Simulation summary

[optB88-vdW//r2SCAN+rVV10] pristine (100) surface of TiN, reaction [C2H3O2]* + Ru(cymene)(chd) → [C2H3O2]Ru(cymene)* + chd (Ru(cymene)(chd) = (1,3-cyclohexadiene)(p-cymene)ruthenium) at a full inhibitor layer of acetic acid (bound by AcOH → C2H3O2* + ½ H2; 5.6 per nm²), A = 1.78 nm² per cell (remark: not checked against measurements; from a constrained structure, not a true saddle; its electronic state is in doubt): apparent barrier (transition state vs. separated reactants) = 4.19 eV, Ea from the adsorbed state = 5.02 eV
[rev-vdW-DF2//r2SCAN+rVV10] amorphous HfO2 with 6.7 OH per nm², reaction Hf(NMe2)4 → HfC8H24N4(H)* (in which the surface's O-H bond parts, with what it took from the surface in brackets; Hf(NMe2)4 = tetrakis(dimethylamido)hafnium) at a full inhibitor layer of phenylphosphonic acid (bound by PhPO3H2 + OH* → PC6H5O3* + H* + H2O; 3.3 per nm²), less one molecule per cell,, 1.19 nm² cell (remark: not checked against measurements; one patch of a glass that a learned potential made): ΔE, separated reactants → adsorbed products = -0.90 eV
[HSE06-D3(BJ)//r2SCAN+rVV10] amorphous MoO3 surface bearing 4.1 OH groups per square nanometer, a model of the native oxide on Mo metal, reaction [C4H9S]* + Ru(tmm)(CO)3 → [C4H9S]Ru(tmm)(CO)2* + CO (Ru(tmm)(CO)3 = tricarbonyl(trimethylenemethane)ruthenium) at a full inhibitor layer of butanethiol (bound by BuSH + OH* → C4H9S* + H2O; 4.1 per nm²), A = 1.46 nm² per cell (remark: not checked against measurements; from a constrained structure, not a true saddle; its electronic state is in doubt; one patch of a glass that a learned potential made): apparent barrier (transition state vs. separated reactants) = 1.96 eV, Ea from the adsorbed state = 2.71 eV
[transition-state theory on optB88-vdW//r2SCAN+rVV10] OH-terminated amorphous SiO2 (4.1 OH nm⁻²), reaction O-H* + Si(NCO)4 → O-Si(NCO)3* + HNCO at a full inhibitor layer of (dimethylamino)trimethylsilane (bound by SiMe3(NMe2) + H* → SiC3H9* + C2H7N; 2.8 per nm²), less one molecule per cell,, cell footprint 1.45 nm², gas pressure set to 10 Pa (remark: not checked against measurements; one patch of a glass that a learned potential made; the slab has a lower form; with estimated vibrations): log10 of the net rate per site in s⁻¹ at 150 °C, ignoring competing reactions = -8.6, log10 of the net rate per site in s⁻¹ at 250 °C, ignoring competing reactions = -7.5, log10 of the net rate per site in s⁻¹ at 350 °C, ignoring competing reactions = -6.7